Simulation summary

- gaseous SnMe3(NSi2H6), name: (disilylamido)trimethyltin: G0W0@ωB97X-D3(BJ)//ωB97X-D3(BJ) (remark: not checked against measurements) BE of occupied level 14 (levels counted from the highest, degeneracies grouped) 18.1 eV, BE of occupied level 15 (levels counted from the highest, degeneracies grouped) 22.2 eV, BE of occupied level 16 (levels counted from the highest, degeneracies grouped) 22.6 eV, BE of occupied level 17 (levels counted from the highest, degeneracies grouped) 25.1 eV
- gaseous AlMe2(OAc), name: (acetato)dimethylaluminium: G0W0@ωB97X-D3(BJ)//ωB97X-D3(BJ) (remark: not checked against measurements) BE of occupied level 14 (levels counted from the highest, degeneracies grouped) 30.9 eV, BE of occupied level 15 (levels counted from the highest, degeneracies grouped) 34.3 eV
- gaseous ZnCl2(NHMe2), name: dichloro(dimethylamine)zinc: G0W0@ωB97X-D3(BJ)//ωB97X-D3(BJ) (remark: not checked against measurements) BE of occupied level 14 (levels counted from the highest, degeneracies grouped) 18.5 eV, BE of occupied level 15 (levels counted from the highest, degeneracies grouped) 22.5 eV, BE of occupied level 16 (levels counted from the highest, degeneracies grouped) 23.6 eV, BE of occupied level 17 (levels counted from the highest, degeneracies grouped) 23.8 eV, BE of occupied level 18 (levels counted from the highest, degeneracies grouped) 24.3 eV, BE of occupied level 19 (levels counted from the highest, degeneracies grouped) 30.0 eV
- gaseous GaH2(NiPr2), name: (diisopropylamido)dihydridogallium: G0W0@ωB97X-D3(BJ)//ωB97X-D3(BJ) (remark: not checked against measurements) BE of occupied level 14 (levels counted from the highest, degeneracies grouped) 18.2 eV, BE of occupied level 15 (levels counted from the highest, degeneracies grouped) 19.8 eV, BE of occupied level 16 (levels counted from the highest, degeneracies grouped) 22.3 eV, BE of occupied level 17 (levels counted from the highest, degeneracies grouped) 23.0 eV, BE of occupied level 18 (levels counted from the highest, degeneracies grouped) 25.1 eV, BE of occupied level 19 (levels counted from the highest, degeneracies grouped) 25.3 eV
- gaseous GaBr3(NHMe2), name: tribromo(dimethylamine)gallium: G0W0@ωB97X-D3(BJ)//ωB97X-D3(BJ) (remark: not checked against measurements) BE of occupied level 14 (levels counted from the highest, degeneracies grouped) 23.3 eV, BE of occupied level 15 (levels counted from the highest, degeneracies grouped) 23.8 eV, BE of occupied level 16 (levels counted from the highest, degeneracies grouped) 23.8 eV, BE of occupied level 17 (levels counted from the highest, degeneracies grouped) 26.9 eV, BE of occupied level 18 (levels counted from the highest, degeneracies grouped) 26.9 eV, BE of occupied level 19 (levels counted from the highest, degeneracies grouped) 30.4 eV
- gaseous Zn(OH)(Me-amd), name: (N,N'-dimethylacetamidinato)(hydroxo)zinc: G0W0@ωB97X-D3(BJ)//ωB97X-D3(BJ) (remark: not checked against measurements) BE of occupied level 14 (levels counted from the highest, degeneracies grouped) 15.8 eV, BE of occupied level 15 (levels counted from the highest, degeneracies grouped) 16.2 eV, BE of occupied level 16 (levels counted from the highest, degeneracies grouped) 16.3 eV, BE of occupied level 17 (levels counted from the highest, degeneracies grouped) 16.4 eV, BE of occupied level 18 (levels counted from the highest, degeneracies grouped) 17.0 eV, BE of occupied level 19 (levels counted from the highest, degeneracies grouped) 17.5 eV
- gaseous In(iPr)3, name: triisopropylindium: G0W0@ωB97X-D3(BJ)//ωB97X-D3(BJ) (remark: not checked against measurements) BE of occupied level 14 (levels counted from the highest, degeneracies grouped) 23.5 eV, BE of occupied level 15 (levels counted from the highest, degeneracies grouped) 24.4 eV
- gaseous AlMe2(NiPr2), name: (diisopropylamido)dimethylaluminium: G0W0@ωB97X-D3(BJ)//ωB97X-D3(BJ) (remark: not checked against measurements) BE of occupied level 14 (levels counted from the highest, degeneracies grouped) 16.4 eV, BE of occupied level 15 (levels counted from the highest, degeneracies grouped) 18.1 eV, BE of occupied level 16 (levels counted from the highest, degeneracies grouped) 19.7 eV, BE of occupied level 17 (levels counted from the highest, degeneracies grouped) 21.7 eV, BE of occupied level 18 (levels counted from the highest, degeneracies grouped) 22.2 eV, BE of occupied level 19 (levels counted from the highest, degeneracies grouped) 22.9 eV
- gaseous Hmmp, name: 1-methoxy-2-methyl-2-propanol: G0W0@ωB97X-D3(BJ)//ωB97X-D3(BJ) (remark: not checked against measurements) BE of occupied level 14 (levels counted from the highest, degeneracies grouped) 21.4 eV, BE of occupied level 15 (levels counted from the highest, degeneracies grouped) 22.5 eV, BE of occupied level 16 (levels counted from the highest, degeneracies grouped) 23.4 eV, BE of occupied level 17 (levels counted from the highest, degeneracies grouped) 25.2 eV, BE of occupied level 18 (levels counted from the highest, degeneracies grouped) 31.2 eV, BE of occupied level 19 (levels counted from the highest, degeneracies grouped) 32.3 eV
- gaseous Mg(NH2)(OtBu), name: amido(tert-butoxo)magnesium: G0W0@ωB97X-D3(BJ)//ωB97X-D3(BJ) (remark: not checked against measurements) BE of occupied level 14 (levels counted from the highest, degeneracies grouped) 25.1 eV, BE of occupied level 15 (levels counted from the highest, degeneracies grouped) 29.4 eV
- gaseous TeCl(NEtMe), name: chloro(ethylmethylamido)tellurium: G0W0@ωB97X-D3(BJ)//ωB97X-D3(BJ) (remark: not checked against measurements) BE of occupied level 14 (levels counted from the highest, degeneracies grouped) 20.6 eV, BE of occupied level 15 (levels counted from the highest, degeneracies grouped) 22.2 eV, BE of occupied level 16 (levels counted from the highest, degeneracies grouped) 24.2 eV, BE of occupied level 17 (levels counted from the highest, degeneracies grouped) 24.5 eV, BE of occupied level 18 (levels counted from the highest, degeneracies grouped) 28.2 eV
- gaseous TeI4, name: tellurium tetraiodide: G0W0@ωB97X-D3(BJ)//ωB97X-D3(BJ) (remark: not checked against measurements) BE of occupied level 14 (levels counted from the highest, degeneracies grouped) 24.0 eV